FeSi-type RuGe, Te-for-Ge substitution, substitution level 1/16; HSE06 hybrid DFT; calculated HOMO-LUMO energy gap ΔEHL 0.000 eV; net μ_spin per cell 2 Bohr magnetons; largest on-site spin moment 0.408 Bohr magnetons
MnAl, thin film exposing the (100) face, slab thickness of about 8 Å, indexed in the ordered cell, Al atoms nearest the surface replaced with Ga; HSE06 hybrid DFT; DOS near EF (about ±0.2 eV) 0.327 states/eV per atom; spin polarization near the Fermi level -22.59 %; largest on-site spin moment 3.988 Bohr magnetons
anti-K2NiF4-type K4OBr2 (100), 7.7 Å thick; HSEsol+SOC; electron affinity χ 1.5 eV
Cd2SnO4 [Pbam], Pb substituting for Sn, 1 in 4; HSE06 hybrid DFT; lattice parameter along the a axis 5.588 Å; lattice parameter b 9.976 Å; c-axis length 3.222 Å; mean dopant-site bond length (CN = 6) 2.167 Å; volume change per atom 1.313 %
Y3Fe2B2N3 [I4/mmm]; PET-OMat-S (machine-learned potential); incompressibility 170 GPa
Sr2LaTe3 (10-10) [P-3m1], 11.9 Å thick; r2SCAN meta-GGA; DOS near EF (about ±0.2 eV) 0.525 states/eV per atom
CaSb3 [C2/m]; r2SCAN meta-GGA; lattice parameter along the a axis 9.783 Å; lattice parameter b 8.468 Å; c-axis length 6.377 Å
RbNa2AuO2 (001) [Pnnm], 10.1 Å thick; HSE06 hybrid DFT; average nearest-neighbour interatomic distance 2.228 Å; z_max − z_min of the slab's atomic positions 8.047 Å; shortest interatomic distance 1.995 Å
Ga5AlN4As2 [Cm], P-for-N substitution (site 2 of 4), substitution level 1/12; SOGGA11; ΔE_sub -0.9 eV
Pb3CdSn3Te7 [P1], neutral Pb-on-Te antisite (site 4 of 7), 28-atom cell, from the pure elements; DFT (PBEsol); formation energy E_f 1.8 eV
Hf4Ti4NiPd3 [Pm]; HSE06 hybrid DFT; calculated electronic band gap 0.0 eV
Ga4Al2AsSb5 [C2]; DFT (PBEsol); average volume per atom 28 A^3/atom
Ge2Si [Pmm2], P-for-Si substitution (site 1 of 4), substitution level 1/16; r2SCAN meta-GGA (remark: doubtful); ΔE_sub 0.6 eV
Ta2VMo3 (110) [P4/mmm], 8.9 Å thick; DFT (PBEsol); electron work function 4.7 eV
Hf4Ir4Co2Ni2Al3Ga [Fmm2]; DFT (PBEsol); average distance between Ga and its 8 nearest neighbours 2.689 Å
MoPtPdNi [P4mm], (110) surface, 5.7 Å film; PET-OMat-S (machine-learned potential); surface energy σ 2.2 J m⁻²
RbKAgAs [P21/m]; HSE06 hybrid DFT; lattice parameter along the a axis 6.427 Å; lattice parameter b 6.177 Å; c-axis length 6.680 Å; calculated density 3.973 g/cm³; average nearest-neighbour interatomic distance 3.015 Å; average distance between As and its 2 nearest neighbours 2.546 Å
B11 TiAg, W-for-Ti substitution, substitution level 1/16; HSEsol; DOS near EF (about ±0.4 eV) 0.432 states/eV per atom
cubic SrTiO3 [Pm-3m], Ca substituting for Ti, 1 in 8; r2SCAN meta-GGA; lattice parameter along the a axis 3.962 Å; volume change per atom 4.265 %
Rh6CuNiAl4 [I4/mmm]; SevenNet-0 (machine-learned potential); transverse elastic wave velocity in the polycrystal 2.305 km/s; Debye temperature ΘD from the average sound velocity 325.7 K
tetragonal AgTaO3 (101), 8.0 Å thick; DFT (PBEsol); valence band maximum below the vacuum level 6.4 eV
beta1-Cu3Al [Fm-3m], Ru substituting for Cu (next to 4 Al and 4 Cu), 1 in 24; PET-OMat-S (machine-learned potential); ΔE_sub 0.1 eV
Mn4SnO8 [C2/m], P-for-O substitution (site 2 of 3), substitution level 1/16; DFT-LDA (remark: not the ground state; doubtful); net μ_spin per cell 33 Bohr magnetons; largest on-site spin moment 4.813 Bohr magnetons
TaTi3C4 [Cmmm], Mn substituting for Ti (site 1 of 2), 1 in 12; vdW-DF2 (remark: doubtful: it includes the strain energy of another functional's geometry); ΔE_sub 2.8 eV
Sr2Cu2SbAs [Imma]; SevenNet-l3i5 (machine-learned potential); average volume per atom 25 A^3/atom
MgGa5 [R32], neutral Ga vacancy defect (next to 10 Ga and 2 Mg), 24-atom supercell, Ga-rich conditions; OFR2 (remark: doubtful: it includes the strain energy of another functional's geometry); formation energy E_f 0.2 eV
LaYRu2Si2 [P4mm]; DFT-LDA; E_f -0.8 eV per atom
HfZr4CN4 [I4mm], Nb-for-Zr substitution (site 3 of 4), substitution level 1/20; r2SCAN meta-GGA; ΔE_sub 1.5 eV
M-YNbO4, Ag-for-Nb substitution, substitution level 1/4; mBEEF (remark: doubtful: it includes the strain energy of another functional's geometry); ΔE_sub 13.2 eV
Hf8Au2SiGeC4 [Imm2]; PET-OMat-S (machine-learned potential); transverse elastic wave velocity in the polycrystal 2.468 km/s; Debye temperature ΘD from the average sound velocity 324.0 K
ordered Hf3Te0.5S0.5 [I222]; r2SCAN meta-GGA; average distance between S and its 9 nearest neighbours 2.833 Å
YCuMnTe3 [Cmcm], sheet, 1 layer; rVV10; average nearest-neighbour interatomic distance 2.745 Å; z_max − z_min of the atomic positions 4.366 Å; lattice parameter along the a axis 4.138 Å; lattice parameter b 11.31 Å